Calculated properties

r2SCAN+rVV10 run on bare Ru(0001), dicarbonyl(cyclopentadienyl)(ethyl)ruthenium adsorbed on a full inhibitor layer of (dimethylamino)trimethylsilane (bound by SiMe3(NMe2) → SiC5H14N* + ½ H2; 1.9 per nm²), 1.57 nm² cell finished: shortest H···H distance between the molecule and an inhibitor = 2.34 Å, precursor Ru height above the top non-hydrogen atom of the undisturbed layer = 2.1 Å, net charge of the adsorbed molecule by Bader charge analysis = -0.01 e